{"formula": "OBO* on Ir(111)", "xc": "r²SCAN+rVV10//rev-vdW-DF2", "remark": "the same calculation in rev-vdW-DF2 missed its lab check", "ΔE_form with H2O, BH3 and H2 gases as the energy reference [eV]": -2.38}
{"formula": "wurtzite gallium nitride", "sg": "P6_3mc, no. 186", "case": "Mn on the Ga site", "xc": "HSE06", "shortest Mn–N separation, defect charge +2 [Å]": 1.81, "off-center displacement of Mn (charge state +2) [Å]": 0.02, "shortest Mn–N separation, defect charge +1 [Å]": 1.88, "off-center displacement of Mn (charge state +1) [Å]": 0.03, "shortest Mn–N separation, defect charge 0 [Å]": 1.95, "off-center displacement of Mn (charge state 0) [Å]": 0.02}
{"formula": "chlorine incorporated in place of oxygen in an amorphous oxide of In, Ga and Zn in the atomic ratio 2:1:2", "case": "charge -1, as a chloride ion, with two electrons trapped near it, with Cl bonded to Zn at 2.70 Å, In at 2.75 Å, In at 2.77 Å, In at 2.79 Å", "xc": "r²SCAN", "remark": "a learned potential made the glass; the ion has left its site, so it's more like an interstitial near a neutral vacancy", "highest defect-mode frequency in the harmonic, fixed-host approximation [cm-1]": 227, "net atomic charge of that Cl from Bader analysis [e]": -0.70}
{"formula": "AuMg3", "sg": "P6_3cm, no. 185", "case": "relaxed using the r2SCAN functional", "xc": "LAK + Boltzmann transport with a constant mean free path", "remark": "the same calculation in r2SCAN missed its lab check; a component's sign depends on the scattering that is assumed; may not be converged", "ordinary R_H at 295 K (H ∥ a, low-field limit, negative if electron-like) [×10⁻¹⁰ m³/C]": 1.36, "ordinary part of the weak-field Hall coefficient at 295 K for H//c (R_H < 0 if electron-like) [×10⁻¹⁰ m³/C]": -1.22, "ordinary R_H at 295 K (low-field limit, directional average, negative if electron-like) [×10⁻¹⁰ m³/C]": 0.501}
{"formula": "ruthenium aluminide", "sg": "Pm-3m, no. 221", "case": "free-standing 1.05 nm thick (110) film, 5 atomic planes, ordered array of 7.9 H adatoms per nm² on the upper surface", "xc": "PBEsol on rescaled r²SCAN geometries", "remark": "functionals differ widely on its moments", "maximum magnetic moment per atomic site [Bohr magnetons]": 0.00}
{"formula": "amorphous SiO2 functionalized with Si-CH3 at 4.1 groups per nm²", "case": "etch step (*O)3Si(CH3) + HF(g) + HF(g) → (*O)3SiF + CH4(g) + HF(g) (HF replacing CH3, with a second HF as the proton's relay), Si site with initial Si-O bond lengths of 1.61, 1.64 and 1.66 Å and Si-C of 1.84 Å, cleavage of the 1.84 Å bond, 1.45 nm² surface cell", "xc": "HSE06-D3(BJ)//r²SCAN+rVV10", "remark": "may include the release of crowding strain; one patch of a glass that a learned potential made; one site of one small amorphous model", "calculated electronic band gap of the thin slab model at the end of the step, including surface states, with any evolved gas removed [eV]": 6.85, "highest occupied energy level of the slab relative to vacuum after the reaction step and removal of any gaseous product [eV]": -8.07, "E_LUMO − E_vac of the slab (after the step, any gaseous product desorbed) [eV]": -1.22}
{"formula": "one In atom on free-standing graphene with a six-atom hole (one ring) whose 6 rim atoms are replaced by N", "case": "where it lands, in a periodic sheet of 66 atoms", "xc": "r²SCAN+rVV10", "electron work function at the surface on the atom's side [eV]": 3.99}
{"formula": "bare C54-TiSi2(001)", "case": "reaction Ru(tmm)(CO)3 → Ru(tmm)(CO)2* + CO* (with further changes of bonds; Ru(tmm)(CO)3 = tricarbonyl(trimethylenemethane)ruthenium), 1.57 nm² cell", "xc": "RPBE//r²SCAN+rVV10", "remark": "not checked against measurements; other bonds change too; the slab has a lower form", "reaction energy with the products still adsorbed and the surface annealed, referenced to the separated reactants [eV]": -1.31}
{"formula": "amorphous TiO2 with 4.1 OH per nm²", "case": "reaction C4H9S* + H* → BuSH at a full inhibitor layer of butanethiol (bound by BuSH + OH* → C4H9S* + H2O; 2.7 per nm²), 1.46 nm² cell", "xc": "optB88-vdW//r²SCAN+rVV10", "remark": "r2SCAN+rVV10 missed its lab check on layers' densities and losses; a higher saddle may lie on the way; one patch of a glass that a learned potential made; the reference surface relaxed to a lower form", "kinetic barrier [eV]": 0.90}
{"formula": "amorphous Al2O3 surface bearing 7.2 OH groups per nm²", "case": "reaction [C5H7O2]* + AlMe2(OiPr) → Me* + [C5H7O2]AlMe(OiPr)* (AlMe2(OiPr) = isopropoxodimethylaluminium) at a full inhibitor layer of acetylacetone (enol) (bound by Hacac + OH* → C5H7O2* + H2O; 3.6 per nm²), cell footprint 1.11 nm²", "xc": "optB88-vdW//r²SCAN+rVV10", "remark": "not checked against measurements; a higher saddle may lie on the way; an unconfirmed saddle; one patch of a glass that a learned potential made; the slab has a lower form", "transition-state level, with the zero of energy at the separated reactants [eV]": 0.57, "activation energy from the adsorbed state [eV]": 2.30}
{"formula": "gas-phase reaction In(SiMe3)3 → In(SiMe3)2 + SiMe3", "xc": "PBE0-D3(BJ)", "In-Si bond distance to the departing ligand in the reactant complex [Å]": 2.600, "sum of Wiberg-Mayer bond orders to the leaving ligand": 0.91, "relaxed force constant of the bond that breaks [N/m]": 109, "Bader charge of the leaving ligand in the reactant [e]": -0.12, "electronic dissociation energy to unrelaxed fragments [kJ mol⁻¹]": 251}
{"formula": "2H-molybdenum disulfide", "sg": "P6_3/mmc, no. 194", "case": "F on the S site", "xc": "r²SCAN+rVV10 with HSE06 band edges", "remark": "such peaks were too low in GaN; this method missed its lab check on levels", "emission peak energy for radiative electron capture in charge state +1 [eV]": 0.45}
{"formula": "HfO2 (monoclinic, (001) orientation) on SiO2 (amorphous)", "case": "Hf atom (bonded to 6 O at 2.00 to 2.67 Å and 1 H at 2.15 Å; bonded to the added H; 1.2 Å into the monoclinic HfO2 from the interface) at an O vacancy with added 2 H (charge +2; 0.1 Å into the monoclinic HfO2 from the interface) in a stack", "xc": "HSE06", "remark": "one small model of the interface", "ground-state Hf partial charge from intrinsic atomic orbitals [e]": 1.53}
{"formula": "a free-standing (110) film of 7 cation layers cut from tetragonal (P42/nmc) HfO2", "case": "indexed on a 3.6 × 3.6 × 5.2 Å cell, bare, held to its symmetry", "xc": "one-shot HSE06 on r²SCAN+rVV10 orbitals and geometries", "remark": "this method missed its lab check; keeps its phase only while its symmetry is held; the k-mesh can miss a band edge", "depth of the bulk valence band maximum below the average of the two surface vacuum levels [eV]": 9.04}
{"formula": "diamond cubic silicon", "sg": "Fd-3m, no. 227", "case": "complex formed by H in an interstitial position and a substitutional Ga atom, defect charge 0, Cs point symmetry", "xc": "HSE06 at r²SCAN's lattice", "H–Si bond length at the defect (64-site supercell, single k-point) [Å]": 1.508}
{"formula": "InGaZnO4 (amorphous, bare surface)", "case": "surface Ga atom (bonded to 3 O, and to C of the adsorbate; 0.8 Å below the adsorbate-free surface's top heavy atom) beside the adsorbed product of the step AlMe2* → AlMe* + Me* (earlier: AlMe3 monomer dissociates at its bond to Me), coverage = 0.86/nm2", "xc": "PBEsol ΔSCF on r²SCAN+rVV10 geometries", "remark": "its lab check passed, but had no case like this; one small patch, and a learned potential made the glass; the product may have lower forms", "gallium 2p3/2 core-electron binding energy shift (ΔCEBE) from the same level in the substrate [eV]": 0.15}
{"formula": "formation of C2H6* and Zn* from Zn(C2H5)* and H* on Ru(0001)", "xc": "harmonic transition-state theory on r²SCAN+rVV10//rev-vdW-DF2", "remark": "the same calculation in rev-vdW-DF2 missed its lab check on barriers", "200 °C forward rate constant per site at unit coverages, log10(k/s⁻¹)": -1.1, "300 °C forward rate constant per site at unit coverages, log10(k/s⁻¹)": 1.3, "400 °C forward rate constant per site at unit coverages, log10(k/s⁻¹)": 3.0, "log₁₀(k_−1/s⁻¹), reverse step, per site with θ = 1 for each reacting adsorbate, T = 300 °C": 1.4}
{"formula": "MoH2* on Mo(111)", "xc": "r²SCAN+rVV10//rev-vdW-DF2", "remark": "the same calculation in rev-vdW-DF2 missed its lab check", "formation energy with respect to solid Mo and gas-phase H2 [eV]": -1.34}
{"formula": "interstitial silicon impurity just beneath the (111) face of rhodium", "case": "1.8 × 10¹⁴ Si atoms/cm², most stable position in the 2.15–4.3 Å depth range", "xc": "r²SCAN+rVV10 on rescaled rev-vdW-DF2 geometries", "remark": "the same calculation in rev-vdW-DF2 missed its lab check on pure metals; the slab may have a lower magnetic state; metastable, as a structure with a displaced host atom lies lower", "absorption energy (Si taken from solid Si, negative if exothermic) [eV]": 1.60, "ΔE vs. Si(ads) [eV]": 2.92}
{"formula": "lanthanum disilicide", "sg": "I4_1/amd, no. 141", "case": "at stoichiometry", "xc": "PBEsol + transition-state theory with r²SCAN vibrations", "remark": "the same calculation in r2SCAN missed its lab check on diffusion in compounds; leaves out a mechanism that could be faster; a lower path may exist", "Arrhenius activation energy of the basal-plane mass-transport diffusion coefficient of La (not the tracer coefficient) at 300 °C [eV]": 3.87, "log10[D_La (cm² s⁻¹)] for net mass transport, not tracer diffusion, at 100 °C, ⊥ c": -54.0, "log10[D_La (cm² s⁻¹)] for net mass transport, not tracer diffusion, at 300 °C, ⊥ c": -35.6, "log10[D_La (cm² s⁻¹)] for net mass transport, not tracer diffusion, at 400 °C, ⊥ c": -30.6}
{"formula": "F adsorbed on Pt(111)", "case": "2.1 F/nm², most stable site", "xc": "rev-vdW-DF2", "remark": "this method missed its lab check on pure metals", "adsorption energy (F taken from gaseous HF minus ½ H2, negative if exothermic) [eV]": 0.70}
{"formula": "clean Si(001)-(2×1)", "case": "reaction PH3(g) → PH2* + H* (dissociative adsorption; PH2 goes to the Si atom and H to the Ga atom) at the two atoms of one dimer (bare Si and bare Ga), cell cross-section 2.36 nm² parallel to the surface", "xc": "HSE06-D3(BJ)//r²SCAN+rVV10", "remark": "not checked against measurements; the adsorbed state is at another site", "binding energy before reaction (negative if bound) [eV]": -1.32}
{"formula": "surface reaction SiCl3N(C(CH3)(NCH(CH3)2))(CH(CH3)2)(ads) → SiCl2N(C(CH3)(NCH(CH3)2))(CH(CH3)2)(ads) + Cl(ads) on CoSi2(111) (Si termination)", "xc": "harmonic transition-state theory on r²SCAN+rVV10//rev-vdW-DF2", "remark": "the same calculation in rev-vdW-DF2 missed its lab check on barriers; a lower, chelated state may have been missed", "lg(k_fwd/s⁻¹) at 200 °C": 0.7, "lg(k_fwd/s⁻¹) at 300 °C": 2.7, "lg(k_fwd/s⁻¹) at 400 °C": 4.2}
{"formula": "SrRu2As2", "sg": "I4/mmm", "case": "r2SCAN structure", "xc": "LAK + Boltzmann transport with a constant relaxation time", "remark": "the same calculation in r2SCAN missed its lab check on Hall coefficients for a constant mean free path; the mean Hall coefficient's sign depends on the scattering that is assumed", "ordinary R_H at 295 K (H ∥ a, low-field limit, negative if electron-like) [×10⁻¹⁰ m³/C]": 4.73, "ordinary part of the weak-field Hall coefficient at 295 K for H//c (R_H < 0 if electron-like) [×10⁻¹⁰ m³/C]": -9.20, "ordinary R_H at 295 K (low-field limit, directional average, negative if electron-like) [×10⁻¹⁰ m³/C]": 0.084}
{"formula": "polar orthorhombic (Pca21) HfO2 with Ba on 3.12% of the cation sites and compensating vacancies on 1.56% of the O sites", "case": "(001) film, ε_xx = ε_yy = -3%, single SQS cell (Hf31BaO63)", "xc": "r²SCAN+rVV10", "mean net Bader charge of Ba [e]": 1.51, "mean net Bader charge of Hf [e]": 2.71, "mean net Bader charge of O [e]": -1.36}
{"formula": "gas-phase ion-pair formation e⁻ + CH2=CHCN → CHCHCN⁺ (rearranged) + H⁻ + e⁻", "case": "parent molecule: acrylonitrile", "xc": "B2GP-PLYP-D3(BJ)//ωB97X-D3(BJ)", "remark": "not checked against measurements", "0 K thermochemical limit for the reaction [eV]": 13.16}
{"formula": "the reaction SiHI3* → SiI3* + H* on Si-terminated tetragonal MoSi2(112)", "xc": "RPBE//rev-vdW-DF2", "remark": "a pose with a barely broken bond is lower; further bonds break past the saddle; the reactant is unbound in this method, so this means little", "activation energy (E_a) relative to the adsorbed reactant state [eV]": 0.24}
{"formula": "a regular Hf-O bond near the interface of amorphous HfO2 on amorphous InGa3Zn2O8", "case": "3.0 Å into the amorphous HfO2 from interface 1, total charge 0, reaction: Hf-O + H2 → Hf-H + H-O", "xc": "r²SCAN+rVV10", "remark": "one path at one site in one model; the reactants have a lower arrangement; not checked against measurements", "forward energy barrier [eV]": 0.41}
{"formula": "gas-phase reaction Ir(tfac)3 → Ir(tfac)2 + tfac", "case": "tfac: trifluoroacetylacetonato", "xc": "ωB97M(2)//PBE0-D3(BJ)", "remark": "not checked against measurements", "bond dissociation enthalpy at 298 K [kJ mol⁻¹]": 342.5}
{"formula": "o-phase Hf0.5Zr0.5O2 with W(001) top and bottom electrodes and 6.0 added O per nm²", "case": "model's 12 O atoms bonded to two Zr and one W in the orthorhombic Hf0.5Zr0.5O2 in a stack", "xc": "PBEsol on r²SCAN geometries", "remark": "atoms' shifts narrowly missed their lab check; one small model of the interface; the stack has a lower, rebuilt form; the shift's zero is unsure by a few tenths of an eV", "mean initial-state O 1s binding-energy shift (relative to the mean line 3 to 5.5 Å from the metal in the orthorhombic Hf0.5Zr0.5O2) [eV]": 0.17, "lowest initial-state O 1s binding-energy shift (relative to the mean line 3 to 5.5 Å from the metal in the orthorhombic Hf0.5Zr0.5O2) [eV]": -0.16, "highest initial-state O 1s binding-energy shift (relative to the mean line 3 to 5.5 Å from the metal in the orthorhombic Hf0.5Zr0.5O2) [eV]": 0.46}
{"formula": "Ba-doped monoclinic Hf0.5Zr0.5O2 (P21/c) with Ba on 3.12% of cation sites and charge-compensating vacancies on 1.56% of O sites", "case": "Zr16Hf15BaO63 SQS supercell, one configuration, matched to the polar phase's (111) plane at +2% biaxial strain, own lowest-energy orientation", "xc": "r²SCAN", "remark": "not checked against measurements", "⟨ε^S⟩, static relative permittivity": 20.3, "out-of-plane static permittivity at fixed strain, long axis about 55° and twofold axis about 55° from the film normal, with the normal inside the obtuse monoclinic angle": 21.5, "mean optical dielectric constant": 4.82, "smallest principal component of the clamped static dielectric tensor": 16.9, "second-largest principal static permittivity at constant strain": 21.8, "largest principal static dielectric constant at fixed strain": 22.3}
{"formula": "Rh5Mg2GeB2", "sg": "P4/mbm, no. 127", "case": "relaxed using the r2SCAN functional", "xc": "HSE06 + Boltzmann transport with a constant relaxation time", "remark": "the same calculation in r2SCAN missed its lab check on Hall coefficients for a constant mean free path", "ordinary R_H at 295 K (H ∥ a, low-field limit, negative if electron-like) [×10⁻¹⁰ m³/C]": 10.8, "ordinary part of the weak-field Hall coefficient at 295 K for H//c (R_H < 0 if electron-like) [×10⁻¹⁰ m³/C]": 11.6, "ordinary R_H at 295 K (low-field limit, directional average, negative if electron-like) [×10⁻¹⁰ m³/C]": 11.0}